Simulation summary

r2SCAN meta-GGA gives La₂Ag (space group I4/mmm, tetragonal) an interband ε2 (3 eV) of 8.3 and an interband ε2 (5 eV) of 4.1. r2SCAN meta-GGA predicts that CaTiAs₂ (space group R3̄m, rhombohedral) has an interband ε2 (0.5 eV) of 5.7, an interband ε2 (0.75 eV) of 18, an interband ε2 (1 eV) of 21, an interband ε2 (1.25 eV) of 21, an interband ε2 (1.5 eV) of 18 and an interband ε2 (2 eV) of 8.1. r2SCAN meta-GGA predicts that Pd₄AgAu (space group Cmmm, orthorhombic) has an interband ε2 (0.5 eV) of 71, an interband ε2 (0.75 eV) of 52, an interband ε2 (1 eV) of 39, an interband ε2 (1.25 eV) of 28, an interband ε2 (1.5 eV) of 24 and an interband ε2 (2 eV) of 16. r2SCAN meta-GGA gives NiAuZn (space group P2₁/m, monoclinic) an interband ε2 (0.5 eV) of 43, an interband ε2 (0.75 eV) of 41, an interband ε2 (1 eV) of 36, an interband ε2 (1.25 eV) of 26, an interband ε2 (1.5 eV) of 20 and an interband ε2 (2 eV) of 22. r2SCAN meta-GGA predicts that Sc₃RhC₄ (space group C2/m, monoclinic) has an interband ε2 (0.5 eV) of 9.2, an interband ε2 (0.75 eV) of 20, an interband ε2 (1 eV) of 24, an interband ε2 (1.25 eV) of 22, an interband ε2 (1.5 eV) of 17 and an interband ε2 (2 eV) of 18. r2SCAN meta-GGA predicts that Pd₆Sn₂S (space group P6̄2m, hexagonal) has an interband ε2 (0.5 eV) of 85, an interband ε2 (0.75 eV) of 54, an interband ε2 (1 eV) of 45, an interband ε2 (1.25 eV) of 33, an interband ε2 (1.5 eV) of 28 and an interband ε2 (2 eV) of 16. r2SCAN+rVV10 gives 1T-NbS₂ (space group P3̄m1, trigonal) an interband ε2 (3 eV) of 3.0 and an interband ε2 (5 eV) of 11. r2SCAN meta-GGA predicts that CaPdCuP₂ (space group I4̄m2, tetragonal) has an interband ε2 (0.5 eV) of 7.3, an interband ε2 (0.75 eV) of 8.4, an interband ε2 (1 eV) of 5.2, an interband ε2 (1.25 eV) of 5.4, an interband ε2 (1.5 eV) of 10 and an interband ε2 (2 eV) of 16.